With r2SCAN+rVV10, we obtain for a-Al20.7Y9.2Si8.4O61.7 (remark: a learned potential made the glass) a glass-limit thermal conductivity at 300 K from Cahill's formula of 1.2 W m⁻¹ K⁻¹, a high-temperature k_min from the Cahill model of 1.4 W m⁻¹ K⁻¹, a longitudinal sound velocity v_l of 6.56 km/s and a S-wave velocity of 3.58 km/s.
Calculations on a-Zn24Sn17.4O58.7 with r2SCAN+rVV10 (remark: a learned potential made the glass) yield a glass-limit thermal conductivity at 300 K from Cahill's formula of 0.99 W m⁻¹ K⁻¹, a high-temperature k_min from the Cahill model of 1.1 W m⁻¹ K⁻¹, a longitudinal sound velocity v_l of 5.34 km/s and a S-wave velocity of 2.68 km/s.